monoclinic VIr2Te3Se3 (#8) by N12 → net magnetic moment μ 0.15 Bohr magnetons per atom